Calculated properties

Q: What does MACE-MPA-0 (machine-learned potential) give for a neutral Co vacancy (Vac_Co) (next to 11 Co and 1 V) in Co8V in I4/mmm (V-rich case, periodic cell with 27 atoms)?
A: The energy of formation is 1.86 eV.